Cu4Se3Br (Pmn21) | DFT-HSE06 | calculated band gap E_g: 0.0 eV
ScCu₄In (#216) | DFT-r2SCAN | calculated band gap E_g: 0.0 eV